Simulation summary

With optB88-vdW on rev-vdW-DF2 geometries, we obtain for an ordered monolayer of the carboxylic acid C7HF5O2 (R-COOH → RCOO* + ½ H2, R = pentafluorophenyl) on bare Cu(100) substrate (remark: this kind of calculation missed its lab check) a packing density with the lowest energy per molecule among 2.63, 3.16 and 3.94 of 3.94 molecules/nm².
Calculations on an ordered monolayer of the thiol C7H8S (R-SH → RS* + H*, R = benzyl, H* on a surface anion) on bare monoclinic ZrO2(-111) substrate with r²SCAN+rVV10 on rev-vdW-DF2 geometries (remark: this kind of calculation missed its lab check; at one density or more, protons moved, so the layer isn't quite the equation's product) yield a packing density with the lower energy per molecule (2.25 vs. 4.51) of 2.25 molecules/nm².
With BEEF-vdW on rev-vdW-DF2 geometries, we obtain for an ordered monolayer of the alkyne C12H5F17 (Ge-H* + R-C≡CH → Ge-CH=CHR*, R = 1H,1H,2H,2H-perfluorodecyl) on Ge(111), with one H on each top Ge atom (remark: this kind of calculation missed its lab check) a packing density with the lowest energy per molecule among 2.41, 2.89 and 3.61 of 2.89 molecules/nm².
With r²SCAN+rVV10 on rev-vdW-DF2 geometries, we obtain for an ordered monolayer of the phosphonic acid C7H9O3P (R-PO(OH)2 → RPO3H* + H*, R = benzyl, H* on a surface anion) on bare AlN(10-10) (remark: this kind of calculation missed its lab check; at one density or more, protons moved, so the layer isn't quite the equation's product; at one density or more, the molecules pull a cation off the surface, and may etch it) a packing density with the lowest energy per molecule among 2.59, 3.24 and 4.32 of 2.59 molecules/nm².
Calculations on an ordered monolayer of the sulfonic acid C18H38O3S (R-SO3H → RSO3* + ½ H2, R = octadecyl) on bare Au(111) substrate with optB88-vdW on rev-vdW-DF2 geometries (remark: this kind of calculation missed its lab check; without the herringbone reconstruction) yield a packing density with the lowest energy per molecule among 3.43, 3.92 and 4.58 of 4.58 molecules/nm².
Calculations on an ordered monolayer of the thiol C6H5F9S (R-SH → RS* + ½ H2, R = 1H,1H,2H,2H-perfluorohexyl) on bare Ir(111) substrate with optB88-vdW on rev-vdW-DF2 geometries (remark: this kind of calculation missed its lab check) yield a packing density with the lowest energy per molecule among 2.24, 2.62 and 3.14 of 2.62 molecules/nm².
With rev-vdW-DF2, we obtain for an ordered monolayer of the alkyne C20H38 (R-C≡CH → RCC* + ½ H2, R = octadecyl) on bare Co(0001) substrate (remark: this kind of calculation missed its lab check) a packing density with the lowest energy per molecule among 3.81, 4.76 and 5.44 of 3.81 molecules/nm².
Calculations on an ordered monolayer of the sulfonic acid C10H5F17O3S (R-SO3H → RSO3* + H*, R = 1H,1H,2H,2H-perfluorodecyl, H* on a surface anion) on adsorbate-free rutile-type TiO2(110) with optB88-vdW on rev-vdW-DF2 geometries (remark: this kind of calculation missed its lab check; sensitive to the slab's thickness) yield a packing density with the lowest energy per molecule among 2.09, 2.61 and 3.49 of 2.09 molecules/nm².
With rev-vdW-DF2, we obtain for an ordered monolayer of the carboxylic acid C13H26O2 (R-COOH → RCOO* + H*, R = dodecyl, H* on a surface anion) on bare tetragonal SrTiO3(001), TiO2-ended (remark: this kind of calculation missed its lab check) a packing density with the lower energy per molecule (3.3 vs. 4.95) of 3.30 molecules/nm².
With r²SCAN+rVV10 on rev-vdW-DF2 geometries, we obtain for an ordered monolayer of the sulfonic acid C4H10O3S (R-SO3H → RSO3* + ½ H2, R = butyl) on bare Ni(111) substrate (remark: this kind of calculation missed its lab check) a packing density with the lowest energy per molecule among 3.21, 3.85 and 4.81 of 3.21 molecules/nm².
Calculations on an ordered monolayer of the carboxylic acid C13H26O2 (R-COOH → RCOO* + H*, R = dodecyl, H* on a surface anion) on bare (1-102)-oriented α-Al2O3 substrate with r²SCAN+rVV10 on rev-vdW-DF2 geometries (remark: this kind of calculation missed its lab check) yield a packing density with the lower energy per molecule (2.74 vs. 4.11) of 4.11 molecules/nm².
Calculations on an ordered monolayer of the carboxylic acid C13H23F3O2 (R-COOH → RCOO* + ½ H2, R = 12,12,12-trifluorododecyl) on bare Pt(111) substrate with optB88-vdW on rev-vdW-DF2 geometries (remark: this kind of calculation missed its lab check) yield a packing density with the lowest energy per molecule among 3.75, 4.28 and 5 of 3.75 molecules/nm².